First-principles data

Formula, Symmetry, Case, Functional, Result
NiAg2Cu5, Pmmm, "substitutional Li impurity at the Cu site (next to 2 Ag and 10 Cu), sublattice concentration 1/20", PET-OMAD-S (machine-learned potential), substitution energy -0.29 eV
cubic Ti2C, -, "substitutional Ge impurity at the Ti site, sublattice concentration 1/32", r2SCAN+SOC, density of states within about 0.4 eV of the Fermi level 0.514 states/eV per atom